First-principles data

When MnFe3PdNi in Pm, No. 6 is calculated with hybrid DFT (HSE06), the D(E) averaged from about 0.4 eV below to about 0.4 eV above EF is 0.343 states/eV per atom, the spin polarisation of the electronic states near the Fermi level is -41.50 % and the largest local spin magnetic moment μ_spin is 3.738 Bohr magnetons.
We ran DFT (r2SCAN) on LiPd2 in Fd-3m and found that its D(E) averaged from about 0.4 eV below to about 0.4 eV above EF is 0.441 states/eV per atom.
We ran MACE-MPA-0 (machine-learned potential) on Nb4Cr2IrRh in P4/mmm (1 + 1 superlattice) and found that its elastic modulus C44 is 47.93 GPa, its Poisson's ratio (Hill) is 0.398, its longitudinal acoustic velocity (polycrystalline average) is 5.349 km s⁻¹, its transverse wave speed cT in a polycrystalline solid is 2.203 km s⁻¹ and its ΘD (elastic) is 297.2 K.
When Ni2Pd2Si in Cmmm, No. 65 (1 + 1 superlattice) is calculated with PET-OMat-S (machine-learned potential), the incompressibility is 161 GPa.